Simulation summary

| crystal | space group | method | lowest optical phonon at the zone centre (negative if imaginary) [cm⁻¹] |
|---|---|---|---|
| CaLaLi₄Ge₄ | C2/m, no. 12 | PET-OMAD-S (machine-learned potential) | 74.63 |
| Sc₂CaZrO₆ | R3, no. 146 | rigid-ion Morse (force field) | 210.8 |